First-principles data

Task: estimate the r2SCAN meta-GGA result for Mg1 Zn4 (I4/m) (in the MgAl4 lattice).
Answer: (ρλ)_c 7.120 10⁻¹⁶ Ω m²

Q: What does r2SCAN meta-GGA give for Al4 Cu1 W1 (I4/mmm)?
A: The (ρλ)_c is 18.45 10⁻¹⁶ Ω m².

Task: estimate the r2SCAN meta-GGA result for CaCuSi3 (I4mm).
Answer: (ρλ)_c 53.13 10⁻¹⁶ Ω m²

Q: What does r2SCAN meta-GGA give for MoSiSb (P4/nmm)?
A: The (ρλ)_c is 25.05 10⁻¹⁶ Ω m².

Q: What does r2SCAN meta-GGA give for Ca1 Cu2 Ge1 Ti1 (I-4m2)?
A: The (ρλ)_c is 81.75 10⁻¹⁶ Ω m².

Q: What does DFT (PBEsol) give for LaSn2Ge2 (P-3m1)?
A: The (ρλ)_c is 18.70 10⁻¹⁶ Ω m².

Q: What does DFT (PBEsol) give for N3 Nb1 Zr2 (P-3m1)?
A: The (ρλ)_c is 8.071 10⁻¹⁶ Ω m².

Task: estimate the DFT (PBEsol) result for Al3 Ir2 Mg1 (P4/mmm).
Answer: (ρλ)_c 11.20 10⁻¹⁶ Ω m²

Q: What does DFT (PBEsol) give for BaAl2SiSn (P3m1)?
A: The (ρλ)_c is 114.5 10⁻¹⁶ Ω m².

Task: estimate the DFT (PBEsol) result for Cd2 Ge1 Sc1 (P4/mmm) (in the Mg2ScGe lattice).
Answer: (ρλ)_c 16.20 10⁻¹⁶ Ω m²

Task: estimate the r2SCAN meta-GGA result for Ga1 Sc1 Y1 (P4/nmm) (in the YScSn lattice).
Answer: (ρλ)_c 31.93 10⁻¹⁶ Ω m²

Q: What does DFT (PBEsol) give for TiRu2P2 (I4/mmm) (on the lattice of ScRu2P2)?
A: The (ρλ)_c is 9.654 10⁻¹⁶ Ω m².

Task: estimate the DFT (PBEsol) result for W2Ru (P4/mmm) (on the lattice of Ta2Ru).
Answer: (ρλ)_c 12.89 10⁻¹⁶ Ω m²

Task: estimate the DFT (PBEsol) result for C1 Ti2 (P4_2/mnm) (in the Zr2C lattice).
Answer: (ρλ)_c 10.11 10⁻¹⁶ Ω m²

Q: What does r2SCAN meta-GGA give for Mo2 Ti2 V1 (R-3m)?
A: The (ρλ)_c is 7.566 10⁻¹⁶ Ω m².

Q: What does r2SCAN meta-GGA give for Ag2 Nb1 Zr3 (P4/mmm)?
A: The (ρλ)_c is 17.73 10⁻¹⁶ Ω m².